Y3AsTe2 in P-3m1, -0.75% biaxial strain in the (0001) plane
functional: DFT-LDA
volume per atom: 25.8 Å3/atom

CuRb3I2 in Immm, #71, ε_biax = +0.5% in the (001) plane
functional: DFT (PBEsol)
volume per atom: 46.9 Å3/atom

CdMgPtSb in F-43m
functional: DFT-LDA
volume per atom: 19.0 Å3/atom

Ni6VTiSc4 in C2/m, #12
functional: DFT (PBEsol)
volume per atom: 14.5 Å3/atom